Computed values

When CaScCu2Pb2 [P-3m1] (+1% biaxial strain in the (0001) plane) is calculated with SevenNet-0 (machine-learned potential), the lowest optical phonon at the zone centre (negative if imaginary) is 47.79 cm⁻¹.
When CdHgS2 [P-4m2] is calculated with r2SCAN, the lowest optical phonon at the zone centre (negative if imaginary) is 21.01 cm⁻¹.